DFT results

r2SCAN meta-GGA gives InAlP2 (P-4m2) with Ge on 3.12% of the P sites (6.8×10²⁰ cm⁻³) (ordered alloy, periodic array of neutral dopants, at the undoped r2SCAN lattice, no spin-orbit coupling) (remark: not checked against measurements; the valence band edge is ill-defined) a calculated mean energy of the minority-spin impurity band in the gap (above the valence band edge) of 0.40 eV, a calculated bottom of the minority-spin impurity band in the gap (above the valence band edge) of 0.29 eV, a calculated top of the minority-spin impurity band in the gap (above the valence band edge) of 0.58 eV, a filling of the minority-spin impurity band in the gap of 1 %, a share on Ge of the minority-spin impurity band in the gap of 25 % and a share on Ge's neighbors of the minority-spin impurity band in the gap of 25 %.